Calculated properties

| Crystal | Case | Theory | Remark | net Rh growth per cycle at 100 °C [atoms/nm²] |
|---|---|---|---|---|
| thermal ALD of Rh on Rh(100) from [RhCl(CO)2]2, then SiH4 | doses: 10 Pa for 2 s then 100 Pa for 10 s, with 5 s purges | a mean-field microkinetic model on r²SCAN+rVV10//rev-vdW-DF2 (worse than guessing on published processes) | this model missed its lab check; the model has no sink for the precursor's carbon, so any that stays limits growth; some by-products' volatility is assumed; self-limited growth, with solid RhSi favoured | 1.3 |